Relaxed structures from a DFT study of the etch step (*N)2(*NH)ZrF + HF(g) + H2O(g) → (*N)2ZrF2···*NH2 + H2O(g) (HF adding across the Zr-N back bond (to *NH), with H2O as the proton's relay; Zr in place of the reacting Si atom; the site also has a dative bond to *NH) on β-Si3N4(0001) with 6.0 NH2 and 6.0 NH per nm²

They can include metastable forms, forms that only their symmetry keeps from distorting, and reference structures, such as a clean host or a free molecule. Many lattices were held, and may come from another functional. Learned potentials proposed many of the starting structures, and made any amorphous part.

A slab (2 F, 46 H, 68 N, 1 O, 44 Si and 1 Zr atoms), relaxed in r2SCAN+rVV10 with the first 60 atoms held:
162
Lattice="13.1581 0 0 -6.5791 11.3953 0 0 0 25" pbc="T T F"
H 10.907 0.976 6
H 6.859 1.361 6
H 1.971 1.461 6
H 4.328 4.775 6
H 0.28 5.159 6
H 8.55 5.26 6
H -2.251 8.573 6
H 6.859 8.958 6
H 1.971 9.058 6
H 4.546 1.866 6.36
H -0.657 2.727 6.36
H 9.269 3.005 6.359
H -2.033 5.664 6.36
H 5.922 6.525 6.36
H 2.689 6.803 6.359
H 4.546 9.463 6.36
H -0.657 10.323 6.36
H -3.89 10.602 6.359
N 8.772 0 7.197
Si 10.487 0.212 7.197
Si 7.731 1.379 7.197
Si 1.52 2.207 7.197
N -0.203 2.392 7.197
N 4.609 2.426 7.197
N 8.752 2.779 7.197
N 2.193 3.798 7.197
Si 3.908 4.011 7.197
Si 1.152 5.177 7.197
Si 8.099 6.006 7.197
N -1.97 6.225 7.197
N 6.376 6.191 7.197
N 2.173 6.577 7.197
N -4.386 7.597 7.197
Si -2.672 7.809 7.197
Si 7.731 8.975 7.197
Si 1.52 9.804 7.197
N -0.203 9.989 7.197
N 4.609 10.023 7.197
N -4.406 10.375 7.197
N 4.386 0 8.649
N 10.985 1.02 8.649
N 1.97 1.372 8.649
N 6.783 1.406 8.649
Si 5.059 1.591 8.649
Si -1.152 2.42 8.649
Si 9.251 3.586 8.649
N -2.193 3.799 8.649
N 4.406 4.818 8.649
N 0.203 5.205 8.649
N 8.549 5.171 8.649
Si -1.52 5.389 8.649
Si 5.427 6.218 8.649
Si 2.672 7.384 8.649
N 4.386 7.597 8.649
N -2.173 8.617 8.649
N 1.97 8.969 8.649
N 6.782 9.003 8.649
Si 5.059 9.188 8.649
Si -1.152 10.017 8.649
Si -3.908 11.183 8.649
N 8.767 0.023 10.129
Si 10.491 0.218 10.107
Si 7.728 1.411 10.113
Si 1.508 2.208 10.099
N -0.219 2.398 10.105
N 4.611 2.41 10.099
N 8.754 2.811 10.108
N 2.197 3.802 10.15
Si 3.915 4.003 10.115
Si 1.158 5.19 10.118
Si 8.083 5.992 10.106
N -1.947 6.208 10.103
N 6.361 6.194 10.095
N 2.177 6.597 10.099
N 8.774 7.576 10.133
Si -2.662 7.787 10.099
Si 7.743 8.956 10.079
Si 1.52 9.82 10.099
N -0.205 9.975 10.084
N 4.614 10.023 10.089
N -4.359 10.313 10.055
N 1.998 1.287 11.428
Si 5.045 1.557 11.545
Si 2.663 7.431 11.548
N 6.802 9.055 11.545
Si 5.065 9.195 11.542
Si -1.137 9.974 11.539
Si -3.866 11.157 11.464
N 10.996 1.003 11.568
N 6.775 1.451 11.579
Si -1.14 2.407 11.591
Si 9.255 3.62 11.571
N 4.436 4.786 11.583
N 0.239 5.222 11.593
N 8.53 5.195 11.577
Si -1.485 5.386 11.574
Si 5.41 6.219 11.552
N 4.385 7.61 11.609
N -2.173 8.594 11.555
N 1.967 9.008 11.556
N -2.164 11.35 11.599
N -2.182 3.803 11.66
N 4.353 2.336 12.936
N -2.036 6.258 12.943
N 6.427 6.318 12.916
N 2.175 6.593 12.944
Si 7.777 9.035 12.949
N -0.158 9.994 12.93
N 4.583 10.05 12.943
Si 10.476 0.227 13.031
Si 7.732 1.375 13.029
N -0.164 2.377 13
N 8.752 2.745 12.955
Si 8.108 6.06 13.028
Si -2.665 7.836 13.03
Si 1.534 9.813 13.046
N -4.404 10.449 12.955
Si 3.949 4.032 13.086
Si 1.174 5.209 13.075
N 8.771 0.007 13.154
N -4.388 7.668 13.179
Zr 1.805 1.922 13.372
N 2.272 3.934 13.36
H 9.518 2.672 13.629
H -2.436 5.634 13.646
H -3.63 10.344 13.619
H -0.496 3.098 13.65
H 2.858 6.718 13.688
H 5.926 6.74 13.7
H 4.336 9.392 13.682
H -0.572 10.573 13.655
H 4.808 1.955 13.768
N 6.726 1.38 14.444
H 5.682 4.876 14.435
N 8.636 5.249 14.449
N -2.247 8.744 14.438
N 10.877 1.099 14.458
H 8.419 4.261 14.494
N 4.723 4.563 14.52
N 0.139 5.159 14.454
N 1.833 9.04 14.549
N 6.815 9.225 14.489
H 11.828 1.386 14.635
H -0.559 5.877 14.58
H 1.456 8.1 14.597
H 5.922 8.607 14.625
H -1.267 8.893 14.64
H 6.513 10.196 14.581
H 6.466 2.277 14.84
F 4.799 7.77 14.927
H 2.765 9.008 14.946
H 4.224 5.226 15.099
H 7.043 0.769 15.187
F 1.907 1.086 15.157
H 10.384 0.828 15.298
H 0.6 4.921 15.322
H 8.329 5.723 15.296
H -2.739 8.444 15.271
H 7.411 8.99 15.286
H 5.925 7.192 15.996
O 6.805 7.005 16.409
H 6.617 6.748 17.316

A slab (2 F, 46 H, 68 N, 1 O, 44 Si and 1 Zr atoms), relaxed in r2SCAN+rVV10 with the first 60 atoms held:
162
Lattice="13.1581 0 0 -6.5791 11.3953 0 0 0 25" pbc="T T F"
H 10.907 0.976 6
H 6.859 1.361 6
H 1.971 1.461 6
H 4.328 4.775 6
H 0.28 5.159 6
H 8.55 5.26 6
H -2.251 8.573 6
H 6.859 8.958 6
H 1.971 9.058 6
H 4.546 1.866 6.36
H -0.657 2.727 6.36
H 9.269 3.005 6.359
H -2.033 5.664 6.36
H 5.922 6.525 6.36
H 2.689 6.803 6.359
H 4.546 9.463 6.36
H -0.657 10.323 6.36
H -3.89 10.602 6.359
N 8.772 0 7.197
Si 10.487 0.212 7.197
Si 7.731 1.379 7.197
Si 1.52 2.207 7.197
N -0.203 2.392 7.197
N 4.609 2.426 7.197
N 8.752 2.779 7.197
N 2.193 3.798 7.197
Si 3.908 4.011 7.197
Si 1.152 5.177 7.197
Si 8.099 6.006 7.197
N -1.97 6.225 7.197
N 6.376 6.191 7.197
N 2.173 6.577 7.197
N -4.386 7.597 7.197
Si -2.672 7.809 7.197
Si 7.731 8.975 7.197
Si 1.52 9.804 7.197
N -0.203 9.989 7.197
N 4.609 10.023 7.197
N -4.406 10.375 7.197
N 4.386 0 8.649
N 10.985 1.02 8.649
N 1.97 1.372 8.649
N 6.783 1.406 8.649
Si 5.059 1.591 8.649
Si -1.152 2.42 8.649
Si 9.251 3.586 8.649
N -2.193 3.799 8.649
N 4.406 4.818 8.649
N 0.203 5.205 8.649
N 8.549 5.171 8.649
Si -1.52 5.389 8.649
Si 5.427 6.218 8.649
Si 2.672 7.384 8.649
N 4.386 7.597 8.649
N -2.173 8.617 8.649
N 1.97 8.969 8.649
N 6.782 9.003 8.649
Si 5.059 9.188 8.649
Si -1.152 10.017 8.649
Si -3.908 11.183 8.649
N 8.764 0.02 10.128
Si 10.49 0.213 10.113
Si 7.728 1.41 10.113
Si 1.512 2.203 10.098
N -0.216 2.396 10.108
N 4.614 2.411 10.103
N 8.752 2.809 10.106
N 2.198 3.802 10.147
Si 3.917 4.001 10.111
Si 1.164 5.187 10.097
Si 8.084 5.998 10.106
N -1.947 6.216 10.097
N 6.359 6.188 10.091
N 2.176 6.598 10.102
N 8.774 7.58 10.124
Si -2.667 7.796 10.099
Si 7.739 8.961 10.094
Si 1.516 9.821 10.094
N -0.206 9.981 10.086
N 4.613 10.017 10.091
N -4.355 10.316 10.061
N 2.021 1.297 11.425
Si -1.133 9.977 11.547
Si -3.869 11.149 11.482
N 10.976 1.008 11.572
N 6.781 1.464 11.584
Si 5.048 1.563 11.556
Si -1.148 2.397 11.586
Si 9.257 3.629 11.559
N -2.181 3.801 11.633
N 4.419 4.796 11.578
N 0.227 5.211 11.568
N 8.541 5.2 11.571
Si -1.505 5.382 11.555
Si 5.415 6.219 11.55
Si 2.668 7.435 11.55
N 4.386 7.609 11.635
N -2.158 8.592 11.555
N 1.958 9 11.552
N 6.81 9.05 11.555
Si 5.085 9.199 11.552
N -2.16 11.354 11.619
N -2.01 6.248 12.946
N 6.43 6.27 12.907
N -0.14 10.003 12.937
N 4.579 10.054 12.932
Si 7.745 1.399 13.029
N -0.187 2.367 13.01
N 4.371 2.358 12.95
N 8.768 2.764 12.954
Si 1.206 5.176 12.977
Si 8.117 6.068 13.033
N 2.153 6.593 12.958
Si -2.668 7.834 13.027
Si 7.727 9.032 13.034
Si 1.558 9.832 13.024
N -4.439 10.469 12.974
N 8.765 0.03 13.147
Si 10.485 0.22 13.056
Si 3.939 4.045 13.07
N -4.373 7.666 13.151
N 2.253 3.913 13.347
Zr 1.759 1.885 13.371
H -2.385 5.599 13.639
H 2.928 6.546 13.621
H 6.074 6.912 13.616
H -0.549 10.603 13.648
H 9.473 2.867 13.681
H 4.233 9.42 13.651
H -3.686 10.378 13.663
H 4.807 1.955 13.782
H -0.765 2.73 13.779
H -0.388 6.199 14.432
N -2.214 8.723 14.433
N 6.745 8.923 14.442
N 2.129 9.054 14.446
N 6.745 1.431 14.453
N 4.566 4.828 14.459
H 5.541 5.086 14.528
N 0.144 5.325 14.462
N 8.503 5.304 14.504
N 10.986 0.819 14.583
H 8.441 4.304 14.6
H -0.631 4.571 14.632
H -1.227 8.894 14.567
H 11.99 0.786 14.722
H 1.841 8.123 14.694
H 6.114 9.682 14.656
H 6.514 2.355 14.805
H 10.688 1.724 14.932
F -1.797 3.772 14.961
H 7.113 0.884 15.222
F 2.103 1.214 15.185
H 9.146 5.71 15.173
H 2.317 9.643 15.245
H 4.17 4.542 15.344
H 0.738 5.325 15.29
H -2.614 8.33 15.278
H 7.251 8.63 15.269
H -2.154 4.981 15.939
O -2.293 5.878 16.348
H -2.458 5.714 17.28

A slab (2 F, 46 H, 68 N, 1 O, 44 Si and 1 Zr atoms), relaxed in r2SCAN+rVV10 with the first 60 atoms held:
162
Lattice="13.1581 0 0 -6.5791 11.3953 0 0 0 25" pbc="T T F"
H 10.907 0.976 6
H 6.859 1.361 6
H 1.971 1.461 6
H 4.328 4.775 6
H 0.28 5.159 6
H 8.55 5.26 6
H -2.251 8.573 6
H 6.859 8.958 6
H 1.971 9.058 6
H 4.546 1.866 6.36
H -0.657 2.727 6.36
H 9.269 3.005 6.359
H -2.033 5.664 6.36
H 5.922 6.525 6.36
H 2.689 6.803 6.359
H 4.546 9.463 6.36
H -0.657 10.323 6.36
H -3.89 10.602 6.359
N 8.772 0 7.197
Si 10.487 0.212 7.197
Si 7.731 1.379 7.197
Si 1.52 2.207 7.197
N -0.203 2.392 7.197
N 4.609 2.426 7.197
N 8.752 2.779 7.197
N 2.193 3.798 7.197
Si 3.908 4.011 7.197
Si 1.152 5.177 7.197
Si 8.099 6.006 7.197
N -1.97 6.225 7.197
N 6.376 6.191 7.197
N 2.173 6.577 7.197
N -4.386 7.597 7.197
Si -2.672 7.809 7.197
Si 7.731 8.975 7.197
Si 1.52 9.804 7.197
N -0.203 9.989 7.197
N 4.609 10.023 7.197
N -4.406 10.375 7.197
N 4.386 0 8.649
N 10.985 1.02 8.649
N 1.97 1.372 8.649
N 6.783 1.406 8.649
Si 5.059 1.591 8.649
Si -1.152 2.42 8.649
Si 9.251 3.586 8.649
N -2.193 3.799 8.649
N 4.406 4.818 8.649
N 0.203 5.205 8.649
N 8.549 5.171 8.649
Si -1.52 5.389 8.649
Si 5.427 6.218 8.649
Si 2.672 7.384 8.649
N 4.386 7.597 8.649
N -2.173 8.617 8.649
N 1.97 8.969 8.649
N 6.782 9.003 8.649
Si 5.059 9.188 8.649
Si -1.152 10.017 8.649
Si -3.908 11.183 8.649
N 8.765 0.024 10.127
Si 10.489 0.212 10.105
Si 7.724 1.41 10.113
Si 1.515 2.207 10.097
N -0.215 2.401 10.107
N 4.608 2.411 10.099
N 8.75 2.809 10.106
Si 3.919 4.004 10.114
Si 1.16 5.19 10.108
Si 8.081 5.997 10.103
N -1.953 6.209 10.096
N 6.357 6.192 10.096
N 2.178 6.599 10.105
N 8.771 7.578 10.125
Si -2.669 7.793 10.098
Si 7.737 8.96 10.094
Si 1.522 9.822 10.095
N -0.202 9.981 10.084
N 4.616 10.02 10.093
N -4.357 10.312 10.056
N 2.198 3.805 10.151
N 2.011 1.289 11.422
N -2.161 8.593 11.546
N 1.986 9.018 11.549
Si -1.132 9.976 11.542
Si -3.872 11.145 11.475
N 10.979 1.015 11.561
N 6.765 1.452 11.575
Si 5.032 1.558 11.55
Si -1.143 2.403 11.582
Si 9.244 3.619 11.568
N 4.43 4.795 11.582
N 0.224 5.207 11.578
N 8.537 5.196 11.566
Si -1.504 5.382 11.556
Si 5.42 6.219 11.563
Si 2.667 7.437 11.554
N 4.392 7.612 11.647
N 6.81 9.057 11.559
Si 5.083 9.203 11.557
N -2.166 11.347 11.607
N -2.189 3.797 11.664
N 4.34 2.348 12.943
N -2.037 6.239 12.945
N 6.443 6.272 12.929
N 2.116 6.617 12.944
N -0.138 9.977 12.924
N 4.574 10.07 12.941
Si 10.467 0.236 13.02
Si 7.714 1.38 13.027
N -0.173 2.347 13.003
N 8.729 2.754 12.954
Si 1.191 5.196 13.019
Si 8.134 6.076 13.018
Si -2.655 7.845 13.026
Si 7.735 9.039 13.031
Si 1.552 9.813 13.034
N -4.424 10.468 12.974
Si 3.936 4.051 13.076
N -4.367 7.675 13.148
N 8.76 0.023 13.153
N 2.253 3.922 13.344
Zr 1.804 1.893 13.37
H -2.605 5.627 13.543
H 9.48 2.716 13.643
H 6.102 6.954 13.609
H 4.207 9.429 13.645
H -3.656 10.371 13.646
H 2.743 6.767 13.73
H -0.633 10.346 13.728
H 4.848 1.989 13.758
H -0.742 2.715 13.763
H -0.832 5.436 14.212
N 6.71 1.442 14.441
N 8.707 5.279 14.422
N -2.198 8.737 14.429
N 6.749 8.932 14.44
N 10.876 1.092 14.476
N 4.617 4.741 14.471
H 5.539 5.144 14.514
N 0.149 5.295 14.477
N 2.101 9.044 14.474
H 8.485 4.317 14.618
H 6.115 9.698 14.621
H -1.225 8.633 14.705
H 11.838 1.054 14.788
H 6.564 2.351 14.864
H 1.534 8.295 14.871
H 0.236 4.48 15.076
H 6.875 0.753 15.162
H 10.258 0.868 15.246
F 1.972 1.21 15.206
H 9.067 5.791 15.216
H 0.289 6.287 15.155
H -2.755 8.438 15.225
H 2.299 9.712 15.209
H 4.111 4.725 15.342
H 7.266 8.692 15.277
F 0.214 7.294 15.833
H -1.358 6.858 16.326
O -2.259 6.499 16.503
H -2.25 6.274 17.437

A slab (2 F, 46 H, 68 N, 1 O, 44 Si and 1 Zr atoms), relaxed in r2SCAN+rVV10 with the first 60 atoms held:
162
Lattice="13.1581 0 0 -6.5791 11.3953 0 0 0 25" pbc="T T F"
H 10.907 0.976 6
H 6.859 1.361 6
H 1.971 1.461 6
H 4.328 4.775 6
H 0.28 5.159 6
H 8.55 5.26 6
H -2.251 8.573 6
H 6.859 8.958 6
H 1.971 9.058 6
H 4.546 1.866 6.36
H -0.657 2.727 6.36
H 9.269 3.005 6.359
H -2.033 5.664 6.36
H 5.922 6.525 6.36
H 2.689 6.803 6.359
H 4.546 9.463 6.36
H -0.657 10.323 6.36
H -3.89 10.602 6.359
N 8.772 0 7.197
Si 10.487 0.212 7.197
Si 7.731 1.379 7.197
Si 1.52 2.207 7.197
N -0.203 2.392 7.197
N 4.609 2.426 7.197
N 8.752 2.779 7.197
N 2.193 3.798 7.197
Si 3.908 4.011 7.197
Si 1.152 5.177 7.197
Si 8.099 6.006 7.197
N -1.97 6.225 7.197
N 6.376 6.191 7.197
N 2.173 6.577 7.197
N -4.386 7.597 7.197
Si -2.672 7.809 7.197
Si 7.731 8.975 7.197
Si 1.52 9.804 7.197
N -0.203 9.989 7.197
N 4.609 10.023 7.197
N -4.406 10.375 7.197
N 4.386 0 8.649
N 10.985 1.02 8.649
N 1.97 1.372 8.649
N 6.783 1.406 8.649
Si 5.059 1.591 8.649
Si -1.152 2.42 8.649
Si 9.251 3.586 8.649
N -2.193 3.799 8.649
N 4.406 4.818 8.649
N 0.203 5.205 8.649
N 8.549 5.171 8.649
Si -1.52 5.389 8.649
Si 5.427 6.218 8.649
Si 2.672 7.384 8.649
N 4.386 7.597 8.649
N -2.173 8.617 8.649
N 1.97 8.969 8.649
N 6.782 9.003 8.649
Si 5.059 9.188 8.649
Si -1.152 10.017 8.649
Si -3.908 11.183 8.649
N 8.767 0.024 10.131
Si 10.491 0.217 10.107
Si 7.729 1.412 10.114
Si 1.508 2.21 10.095
N -0.22 2.399 10.107
N 4.608 2.41 10.098
N 8.755 2.813 10.11
N 2.197 3.803 10.148
Si 3.915 4.003 10.114
Si 1.159 5.191 10.117
Si 8.084 5.994 10.105
N -1.947 6.209 10.103
N 6.361 6.19 10.094
N 2.178 6.597 10.1
N 8.771 7.578 10.132
Si -2.665 7.788 10.1
Si 7.739 8.957 10.086
Si 1.52 9.819 10.099
N -0.204 9.976 10.083
N 4.613 10.023 10.088
N -4.362 10.313 10.055
N 2.002 1.288 11.424
Si 5.043 1.554 11.542
Si 2.667 7.43 11.548
Si 5.067 9.195 11.542
Si -1.139 9.971 11.537
Si -3.865 11.151 11.463
N 10.993 1.008 11.568
N 6.772 1.454 11.577
Si -1.139 2.408 11.595
Si 9.256 3.624 11.575
N 4.436 4.784 11.582
N 0.239 5.219 11.591
N 8.537 5.201 11.576
Si -1.485 5.392 11.575
Si 5.414 6.215 11.553
N 4.39 7.608 11.61
N -2.179 8.596 11.551
N 1.97 9.007 11.555
N 6.802 9.061 11.553
N -2.164 11.348 11.597
N -2.179 3.806 11.67
N 4.345 2.33 12.933
N -2.023 6.273 12.943
N 6.432 6.297 12.918
N 2.178 6.586 12.944
N -0.152 9.993 12.921
N 4.561 10.053 12.933
Si 10.466 0.231 13.027
Si 7.725 1.381 13.03
N -0.155 2.365 13.006
N 8.742 2.754 12.958
Si 8.117 6.075 13.022
Si -2.665 7.848 13.04
Si 7.754 9.046 12.985
Si 1.535 9.816 13.043
N -4.405 10.463 12.965
Si 3.946 4.028 13.081
Si 1.174 5.204 13.07
N 8.763 0.014 13.157
N -4.388 7.681 13.184
N 2.265 3.919 13.347
Zr 1.818 1.907 13.358
H 9.502 2.687 13.637
H -0.478 3.097 13.65
H -2.415 5.645 13.645
H -3.608 10.331 13.597
H 2.867 6.703 13.684
H 5.944 6.759 13.691
H 4.336 9.392 13.676
H -0.583 10.534 13.663
H 4.81 1.953 13.763
N 6.717 1.394 14.444
H 5.658 4.924 14.401
N 8.668 5.259 14.433
N -2.236 8.749 14.43
H 6.286 10.113 14.413
N 10.872 1.101 14.456
N 4.719 4.563 14.512
N 0.141 5.152 14.452
N 1.835 9.044 14.546
N 6.772 9.215 14.471
H 11.825 1.385 14.628
H 8.409 4.291 14.56
H -0.545 5.883 14.577
H 1.482 8.095 14.59
H 5.846 8.448 14.714
H -1.273 8.895 14.69
H 6.459 2.296 14.832
F 4.854 7.793 14.878
H 2.76 9.043 14.96
H 4.21 5.19 15.122
H 7.037 0.791 15.192
F 2.054 1.111 15.198
H -2.866 8.792 15.22
H 10.386 0.821 15.297
H 0.613 4.93 15.319
H 8.626 5.782 15.298
H 7.416 9.284 15.271
H -4.349 11.007 15.963
O -4.329 10.098 16.335
H -4.34 10.217 17.289

A slab (1 F, 43 H, 68 N, 44 Si and 1 Zr atoms), relaxed in r2SCAN+rVV10 with the first 60 atoms held:
157
Lattice="13.1581 0 0 -6.5791 11.3953 0 0 0 25" pbc="T T F"
H 10.907 0.976 6
H 6.859 1.361 6
H 1.971 1.461 6
H 4.328 4.775 6
H 0.28 5.159 6
H 8.55 5.26 6
H -2.251 8.573 6
H 6.859 8.958 6
H 1.971 9.058 6
H 4.546 1.866 6.36
H -0.657 2.727 6.36
H 9.269 3.005 6.359
H -2.033 5.664 6.36
H 5.922 6.525 6.36
H 2.689 6.803 6.359
H 4.546 9.463 6.36
H -0.657 10.323 6.36
H -3.89 10.602 6.359
N 8.772 0 7.197
Si 10.487 0.212 7.197
Si 7.731 1.379 7.197
Si 1.52 2.207 7.197
N -0.203 2.392 7.197
N 4.609 2.426 7.197
N 8.752 2.779 7.197
N 2.193 3.798 7.197
Si 3.908 4.011 7.197
Si 1.152 5.177 7.197
Si 8.099 6.006 7.197
N -1.97 6.225 7.197
N 6.376 6.191 7.197
N 2.173 6.577 7.197
N -4.386 7.597 7.197
Si -2.672 7.809 7.197
Si 7.731 8.975 7.197
Si 1.52 9.804 7.197
N -0.203 9.989 7.197
N 4.609 10.023 7.197
N -4.406 10.375 7.197
N 4.386 0 8.649
N 10.985 1.02 8.649
N 1.97 1.372 8.649
N 6.783 1.406 8.649
Si 5.059 1.591 8.649
Si -1.152 2.42 8.649
Si 9.251 3.586 8.649
N -2.193 3.799 8.649
N 4.406 4.818 8.649
N 0.203 5.205 8.649
N 8.549 5.171 8.649
Si -1.52 5.389 8.649
Si 5.427 6.218 8.649
Si 2.672 7.384 8.649
N 4.386 7.597 8.649
N -2.173 8.617 8.649
N 1.97 8.969 8.649
N 6.782 9.003 8.649
Si 5.059 9.188 8.649
Si -1.152 10.017 8.649
Si -3.908 11.183 8.649
N 8.766 0.02 10.138
Si 10.492 0.214 10.107
Si 7.727 1.409 10.112
Si 1.51 2.208 10.098
N -0.219 2.397 10.107
N 4.611 2.413 10.099
N 8.753 2.808 10.106
N 2.197 3.803 10.145
Si 3.914 4.005 10.11
Si 1.159 5.19 10.114
Si 8.083 5.996 10.103
N -1.953 6.211 10.098
N 6.36 6.191 10.093
N 2.182 6.595 10.099
N 8.77 7.578 10.132
Si -2.668 7.791 10.097
Si 7.736 8.96 10.094
Si 1.518 9.817 10.096
N -0.205 9.981 10.085
N 4.612 10.018 10.092
N -4.357 10.312 10.057
N 2.012 1.289 11.42
Si 5.037 1.564 11.549
N -2.172 8.602 11.547
Si -1.14 9.98 11.539
Si -3.873 11.147 11.475
N 10.983 1.014 11.565
N 6.769 1.452 11.577
Si -1.14 2.408 11.595
Si 9.258 3.619 11.567
N 4.432 4.796 11.574
N 0.23 5.22 11.58
N 8.539 5.192 11.568
Si -1.492 5.391 11.567
Si 5.421 6.219 11.557
Si 2.67 7.419 11.553
N 4.392 7.61 11.64
N 1.965 8.996 11.551
N 6.804 9.058 11.558
Si 5.078 9.202 11.555
N -2.166 11.354 11.614
N -2.182 3.805 11.662
N 4.356 2.361 12.939
N -2.023 6.272 12.935
N 6.441 6.278 12.924
N 2.161 6.584 12.949
N -0.149 9.995 12.931
N 4.557 10.064 12.937
Si 10.466 0.239 13.026
Si 7.724 1.385 13.023
N -0.177 2.359 13.014
N 8.747 2.75 12.953
Si 8.134 6.072 13.01
Si -2.67 7.847 13.021
Si 7.724 9.044 13.03
Si 1.545 9.812 13.019
N -4.433 10.468 12.97
Si 3.919 4.053 13.059
Si 1.154 5.196 13.059
N 8.753 0.014 13.178
N -4.38 7.676 13.171
N 2.245 3.911 13.317
Zr 1.799 1.896 13.364
H 9.515 2.671 13.624
H -2.422 5.644 13.632
H 2.914 6.559 13.635
H 6.098 6.962 13.601
H 4.169 9.426 13.633
H -3.673 10.383 13.65
H -0.568 10.581 13.647
H -0.508 3.085 13.658
H 4.783 1.956 13.773
N 6.711 1.412 14.441
N 4.562 4.82 14.448
N 0.126 5.139 14.444
N 8.693 5.249 14.42
N -2.228 8.753 14.424
N 2.097 9.008 14.444
N 6.729 8.956 14.438
N 10.854 1.125 14.455
H 8.442 4.276 14.531
H 5.525 5.117 14.499
H 11.82 1.361 14.633
H -0.554 5.873 14.58
H 1.781 8.064 14.618
H -1.245 8.866 14.629
H 6.08 9.718 14.579
H 6.466 2.331 14.795
H 7.053 0.852 15.21
F 2.198 1.213 15.175
H 10.381 0.81 15.292
H 4.153 4.579 15.339
H 0.596 4.892 15.305
H 8.619 5.761 15.289
H -2.75 8.517 15.259
H 7.255 8.78 15.286
H 2.093 9.568 15.286
